First-principles data

| crystal | case | method | remark | result |
|---|---|---|---|---|
| W(NtBu)2(NMe2)2 adsorbed on 4H-SiC(0001), with one OH on each top Si atom | coverage 0.56 per nm², intact | rev-vdW-DF2//r2SCAN+rVV10 | not checked against measurements; an idealized termination | adsorption energy (negative if bound) -0.68 eV |
| acetic acid adsorbed on hydroxylated α-Al2O3(0001), with 15.3 bridging OH per nm² | coverage 0.73 per nm², intact | RPA+rSE@PBEsol//r2SCAN+rVV10 | not checked against measurements | adsorption energy (negative if bound) -0.93 eV |
| Mo(C6H6)2 adsorbed on Mo(110) precovered with 4.6 NH per nm² | 1.75 nm² cell | r2SCAN+rVV10//rev-vdW-DF2 | the same calculation in rev-vdW-DF2 missed its lab check on clean surfaces | adsorption energy (negative if bound) -1.64 eV; change in adsorption energy from the clean surface (positive if weaker) 0.64 eV |
| SiF$_{4}$ on Si$_{0.5}$Ge$_{0.5}$(100)-(2×1):H, one H on every dimer atom | coverage 0.82 per nm², intact | ωB97M-V//r2SCAN+rVV10 | not checked against measurements; one random arrangement of the alloy | adsorption energy (negative if bound) -0.27 eV |